DFT results

r²SCAN on HSE06 geometries run on 4H-SiC [P63mc], Sc on Si's site next to interstitial O, 4H polytype, charge 0, spin 1/2, on the quasi-cubic site of Si, about Cs symmetry, nucleus: Sc with 1 O at 2.03 Å and 5 C at 2.08 to 2.77 Å, part of the defect, 2.42 Å from the atom with the most spin finished: N↑ − N↓ in the atom's Voronoi cell = 0.072 electrons
PBEsol on HSE06 geometries run on monoclinic HfO2 [P21/c], Si–Sr complex (Si_{Hf}–Sr_{Hf}), charge -1, spin 1/2, about C1 symmetry, nucleus: Si with 5 O at 1.67 to 1.84 Å, part of the defect, 3.0 Å from the atom with the most spin (remark: this charge is never the stable one) finished: N↑ − N↓ in the atom's Voronoi cell = -0.001 electrons
DD-PBE0 on HSE06 geometries run on diamond cubic Si [Fd-3m], S on Si's site next to S on Si's site, charge +1, spin 1/2, about D3d symmetry, nucleus: Si with 4 Si at 2.35 to 2.36 Å, 4.47 Å from the atom with the most spin, mean of 6 alike (remark: probably depends on the cell's size; sensitive to the k-mesh) finished: N↑ − N↓ in the atom's Voronoi cell = 0.002 electrons